First-principles data

- RaSiSe3 [Pnma]: HSE06 calculated band gap 2.96 eV
- (010)-oriented Ni6Ge6P surface [No. 31], ISPIN = 1: r2SCAN surface energy 0.96 J/m2
- (100)-oriented rock salt BaO surface [No. 225]: r2SCAN semilocal ionisation energy 3.12 eV, semilocal electron affinity 0.74 eV; vs measured: BaO (Fm-3m): ionisation energy 5 eV (photoemission threshold), electron affinity 1.3 eV
- MgCoAlO4 [No. 91]: r2SCAN shear modulus 96 GPa, Young's modulus 249 GPa
- (210)-oriented o-HfO2 surface [No. 29]: r2SCAN (remark: with the H2O split) adsorption energy of H2O on a metal or metalloid ion -1.85 eV, adsorption energy of H2O on a metal or metalloid ion less that of NH3 -0.24 eV
- Ca2CoMnSi2O10 [No. 2]: r2SCAN largest atomic moment 2.37 μB, magnetisation 0.00 T, lead of parallel spins over the best other order -63 meV per magnetic atom
- Mg4Zn2As2Te3 [No. 194], V_Te⁰ center, tellurium-rich environment: r2SCAN+rVV10 formation energy 3.61 eV
- (101)-oriented Hf2Nb3CuSi3 surface [No. 62]: r2SCAN (remark: on (101), next to Hf and Nb) barrier to splitting gaseous CH4 in r2SCAN 0.41 eV, barrier to splitting adsorbed CH4 in r2SCAN 0.68 eV, transition-state energy for splitting CH4 in r2SCAN 0.41 eV, energy of CH4's fragments side by side in r2SCAN -0.22 eV
- (132)-oriented Ag2PbBeS4 surface [No. 82]: r2SCAN+rVV10 (remark: perhaps lowered by a distortion) surface energy 0.64 J/m2
- CuMo4O12 [No. 2]: r2SCAN+U shear modulus 45 GPa, Young's modulus 115 GPa
- CaHf4N6 [No. 10]: r2SCAN density 9.23 g/cm³, energy above competing phases 35 meV/atom, cohesive energy 6.95 eV/atom
- Sr16Hf15PoO48 [No. 2]: r2SCAN0 net magnetic moment 0.00 μB/atom